Computed values

DFT (LDA) predicts that Sc8AlInN10 (P2/m) (remark: doubtful: the gap is so narrow that the bands may be inverted) has a direction-averaged hole mass m$_h$ (harmonic mean) of 0.704 m0.
HSEsol gives the (010) face of AlNbO$_4$ (aluminum orthoniobate) (Pnc2) (slab thickness = 4.6 Å) a calculated E$_{gap}$ of 5.54 eV.
MACE-MPA-0+D3(BJ) (machine-learned potential) predicts that GaAlO$_3$ (Pm) has a ΔE$_f$ of -2.57 eV/atom.
PBE+D3 gives the (100) surface of α-PbO2-type GeO2 (Pbcn) (4.4 Å film) a CBM depth below vacuum of 5.94 eV.
DFT (PBE) predicts that a neutral vacant scandium site in Ag$_2$ScLi$_2$ (C2/m) (simulation box of 30 atoms) has a DOS within ~0.4 eV of E$_F$ of 0.499 states/eV per atom.
DFT (PBEsol) gives ZnMgTe$_2$ (R3m) a volume of 30.5 Å3/atom.
optB88-vdW predicts that a freestanding sheet of PtSe2Te2V (Cm) (2 ML) has a calculated E$_{gap}$ of 0.00 eV.
MACE-MPA-0 (machine-learned potential) predicts that FeTiCl$_6$ (R3) (remark: doubtful: it includes the strain energy of another functional's geometry) has a ΔE$_f$ of -1.34 eV/atom.
DFT (PBEsol) predicts that the (100) surface of RuCuAl4 (I422) (11.9 Å film) has a ⟨d$_{NN}$⟩ of 2.496 Å, a geometric slab thickness excluding atomic radii of 10.25 Å and a shortest interatomic distance of 2.443 Å.
DFT (PBEsol) gives neutral niobium on the germanium site (site 2 of 2) in ScGe$_2$NbO$_8$ (I-4) (simulation box of 24 atoms) an average outward displacement of the defect's nearest neighbors of 0.094 Å and a largest displacement of a host atom of 0.187 Å.
SevenNet-0 (machine-learned potential) predicts that Zr$_2$HfN$_3$ (P-3m1) has a C44 of 121.3 GPa and a Hill-averaged Poisson ratio of 0.337.
DFT (PBE) predicts that a neutral vacant arsenic site (next to 2 Al and 2 In) in AlIn$_2$As$_3$ (I-4m2) (30-atom host supercell, chemical potentials taken from the elemental phases) has a ΔE$_f$ of 2.96 eV.
DFT (PBEsol) predicts that the (100) surface of VIr3 (I4/mmm) (7.6 Å film) has a ⟨d$_{NN}$⟩ of 2.531 Å, a geometric slab thickness excluding atomic radii of 5.532 Å and a shortest interatomic distance of 2.509 Å.
PET-OMat-S+D3(BJ) (machine-learned potential) gives the InSc$_3$YN$_5$(110) surface (I4mm) (slab thickness = 4.6 Å) a specific surface energy of 1.33 J/m2.
RPBE predicts that a cadmium-for-gallium substitution in GaCu$_2$ScO$_4$ (P-3m1) (site fraction 1/4) has a total magnetization of the cell of 0.993 μB and a maximum site-projected spin moment of 0.095 μB.
PET-OMat-S (machine-learned potential) predicts that the (100) surface of Sr4PdPb (Pmn21) (10.7 Å film) has a specific surface energy of 0.33 J/m2.
DFT (PBEsol) predicts that CdAsP (I2$_1$2$_1$2$_1$) has a largest normal-mode wavenumber at the simulation cell's Brillouin-zone center of 363.9 1/cm and a CdAs$_2$–CdP$_2$ mixing energy (I4122 endmembers as reference) of 21.95 meV atom⁻¹.
DFT (PBE) predicts that a neutral vacant tellurium site (site 5 of 7) in GeBiSb$_3$Te$_7$ (P3m1) (36-atom host supercell, chemical potentials taken from the elemental phases) (remark: doubtful: it includes the strain energy of another functional's geometry) has a ΔE$_f$ of 1.54 eV.
r2SCAN+rVV10 gives an atomically thin sheet of SnZrS$_4$ (P2/m) (1 ML) a calculated minimum direct band gap of 1.258 eV.
PET-OMat-S (machine-learned potential) gives Fe$_8$Zr$_2$TaHf (P3m1) a ΔE$_f$ of -0.25 eV/atom.
PBE+D3(BJ) gives an indium-for-molybdenum substitution in 2H-moly disulfide (P6$_3$/mmc) (site fraction 1/8) (remark: doubtful) a total magnetization of the cell of 0.162 μB and a maximum site-projected spin moment of 0.030 μB.
RPBE gives the (100) surface of MnVO4 (Cmmm) (6.3 Å film) a specific surface energy of 0.39 J/m2.
DFT (r2SCAN) predicts that the BiSbTe$_4$(010) surface (C2/m) (slab thickness = 9.2 Å) has an ionization potential of 4.18 eV.
DFT (PBE) gives a potassium-for-strontium substitution in orthorhombic CuSrO$_2$ (site fraction 1/8) (remark: doubtful: it includes the strain energy of another functional's geometry) a substitution energy of 2.69 eV.